r²SCAN run on (100)-oriented ZrNb2C2 surface [Immm], thickness t = 4.8 Å finished: calculated band gap Eg = 0.00 eV
PET-OMAD-S (machine-learned potential) run on Sc5Si3 [P6_3/mcm], Sn substitutional on Sc (SnSc) (15-fold site), on 1 of 20 sublattice sites finished: ΔE_sub = 1.08 eV
HSE06+D3 run on Te2O3F2 [P-1] finished: volume per atom = 15.0 A^3/atom
MACE-MPA-0 (machine-learned potential) run on epsilon-triiron carbide, neutral Fe vacancy (VFe), 24-atom cell, C-rich growth conditions finished: E_form = 2.02 eV
GGA-PBEsol run on CaTaNbRu3 [I4/mmm] finished: formation energy = -0.21 eV atom⁻¹
HSE run on WTiMo2Se8 [Imm2], neutral Mo antisite on the Se site (MoSe) (site 1 of 4), 24-atom simulation cell (remark: doubtful: the cells may differ in a second way, such as a distortion that only some of them made, so their differences needn't come from the stated change) finished: DOS near EF (about ±0.4 eV) = 0.139 states/eV per atom
r²SCAN run on (010)-oriented Ag5Cu surface [Cm], thickness t = 5.6 Å finished: work function Φ = 4.13 eV
HSEsol+SOC run on Nb4AsP3 [Pc], neutral P antisite on the As site (PAs), 32-atom simulation cell finished: calculated widest band gap in the vicinity of the Fermi level = 0.315 eV
r²SCAN+D3(BJ) run on Ba2Pt3Zn6 [P31m], neutral H interstitial defect (H_i), 33-atom simulation cell finished: DOS near EF (about ±0.4 eV) = 0.347 states/eV per atom
GGA-PBEsol run on ZrBi [P4/nmm], neutral interstitial Bi (Bi_i), 32-atom simulation cell finished: largest host-atom relaxation distance = 2.091 Å
r²SCAN run on InScO3 [R3m], neutral Sc vacancy (VSc), 35-atom simulation cell finished: mean radial displacement of the defect's first coordination shell (positive outward) = 0.069 Å, largest host-atom relaxation distance = 0.111 Å
GGA-PBEsol run on MnZn2WO6 [R3], Bi substitutional on Mn (BiMn), on 1 of 4 sublattice sites (remark: not the ground state; doubtful: the moment doesn't fit the electron count, so bands are partly filled on this k-mesh) finished: calculated widest band gap in the vicinity of the Fermi level = 0.635 eV, calculated gap between the highest occupied and lowest unoccupied levels = 0.000 eV